DFT results

Ga vacancy near the interface between HfO2 and GaAs(110), depth 5.0 Å in GaAs from interface 2, the lower (110) GaAs face in contact with HfO2, bonded to 4 As | HSE06 hybrid DFT (remark: one site in one model; the defect moves or rebonds away from this site; a broken-symmetry spin state; this method missed its lab check) | effective correlation energy U (charge 0) -0.55 eV | effective correlation energy U (charge -1) 0.09 eV
Si monovacancy in the vicinity of the Si0.75Ge0.25(001)/SiO2 interface with Si0.75Ge0.25 biaxially strained to the Si lattice parameter, d_int = 0.9 Å in Si0.75Ge0.25 (interface #1), 1NN shell: 2 O, 2 Si | HISS (remark: one site in one model; the defect moves or rebonds away from this site; includes a wider rearrangement of the stack; its rebonding leaves an atom further out short of a bond; not converged with the cell's size; the same calculation in HSE06 missed its lab check) | effective correlation energy U (charge -1) 0.46 eV
a Si vacancy near the interface of SiO2 on Si(111), 1.5 Å into the Si from interface 2, at a site bonded to 4 Si | TASK (remark: one site in one model; the defect moves or rebonds away from this site; includes a wider rearrangement of the stack; the same calculation in HSE06 missed its lab check) | effective correlation energy U (charge +1) -0.03 eV
interstitial Ga near the interface of amorphous Al2O3 on amorphous InGa3Zn2O8, 1.3 Å into the amorphous InGa3Zn2O8 from interface 1, bonded to 4 O at charge +3, bonded to 1 Ga + 3 O at charge +1 | TASK (remark: one site in one model; includes a wider rearrangement of the stack; the defect moves or rebonds away from this site; not converged with the cell's size; an unsure charge correction; the same calculation in HSE06 missed its lab check) | effective correlation energy U (charge +2) -2.24 eV